First-principles data

Task: estimate the DFT (r2SCAN) result for Al₅ZrSc₄ (space group P4/mmm).
Answer: resistivity × MFP, worst axis 36.8 ×10⁻¹⁶ Ω m²

Q: What does DFT (r2SCAN) give for SnAlZn₁₁ (space group C2/m)?
A: The resistivity × MFP, worst axis is 13.5 ×10⁻¹⁶ Ω m².

Task: estimate the DFT (r2SCAN) result for Hf5Ru4Au (space group P4/mmm).
Answer: resistivity × MFP, worst axis 29.6 ×10⁻¹⁶ Ω m²

Task: estimate the r2SCAN+rVV10 result for ordered VSe₁.₅S₀.₅ (space group Pm).
Answer: resistivity × MFP, worst axis 87.5 ×10⁻¹⁶ Ω m² and transport spin polarization -14 %

Q: What does DFT (r2SCAN) give for V5Fe4Co (space group P4/mmm)?
A: The resistivity × MFP, worst axis is 18.7 ×10⁻¹⁶ Ω m² and the transport spin polarization is 44 %.

Q: What does DFT (r2SCAN) give for Cu₃Rh₄Sb (space group I4/mmm)?
A: The resistivity × MFP, worst axis is 9.81 ×10⁻¹⁶ Ω m².

Task: estimate the DFT (r2SCAN) result for Y₂Ca (space group P3̄m1).
Answer: resistivity × MFP, worst axis 331 ×10⁻¹⁶ Ω m²

Q: What does DFT (r2SCAN) give for Ga₂PtLi₂ (space group R3̄m)?
A: The resistivity × MFP, worst axis is 16.8 ×10⁻¹⁶ Ω m².